Compound & Space group & Functional & Number of 5p electrons per barium atom in filled states & Barycentre of the filled part of the Ba 5p band referenced to the Fermi energy [eV] & Number of 4s electrons per gallium atom in filled states & Barycentre of the filled part of the Ga 4s band referenced to the Fermi energy [eV] & Number of 4p electrons per gallium atom in filled states & Barycentre of the filled part of the Ga 4p band referenced to the Fermi energy [eV] \\
\hline
BaCa2Ga2 & I4/mmm & r²SCAN & 6.0 & -14.13 & 1.5 & -5.91 & 3.1 & -1.27 \\